Computed values

Stillinger-Weber (force field) predicts that ZnHgSeTe [R3m] has a volume of 27.7 Å³ per atom.